Calculated properties

BaSn5S6 (space group P21), temperature: 600, bands: hse06, carriers: holes, doping: 19 / strained cells' levels (r²SCAN, without spin-orbit coupling) / deformation potential constant for holes: 1.9 eV
Zn2P2Se6 (space group R-3), (10-17) surface / r²SCAN+rVV10 / surface energy per unit area: 0.2 J m⁻²
monoclinic ZnMgSb4 (space group Pc), temperature: 900, bands: hse06, carriers: holes, doping: 19 / strained cells' stresses (r²SCAN) / longitudinal modulus used as AMSET input: 63 GPa
orthorhombic MgGeN2 (space group Pna21) / r2SCAN / largest principal value of the r2SCAN BTE lattice thermal conductivity tensor at 300 K: 67.64 W/m·K
tetragonal Ti2HgPbO6 (space group P42/nmc) / r²SCAN+rVV10 / bulk modulus B: 204 GPa
ErPdHg (space group P-62m) / r2SCAN / bulk modulus B: 101 GPa
trigonal In2CaSe3 (space group P-3m1) / r²SCAN+rVV10 / enthalpy of formation: -1.1 eV/atom
MgZnBr4 (space group P2/m) / HSE06 / computed band gap: 4.6 eV
tetragonal Ga2InAg3Se6 (space group I-4) / r²SCAN's bands fitted to HSE06's (with spin-orbit coupling) / HSE06+SOC band gap of the bands used: 1.21 eV
DyCu2Si2 (space group P-3m1) / r2SCAN / average volume per atom: 18 Å³/atom
orthorhombic Sn2BiTe3 (space group Cmcm) / r²SCAN, intrinsic part, bands filled at 300 K / r2SCAN SHC: 2 ħ/e S/cm / σSH (r2SCAN, spin ∥ spin current): 160 ħ/e S/cm
GdYH2O2 (space group P-4m2) / r2SCAN / net magnetization: 0.0 μ_B/atom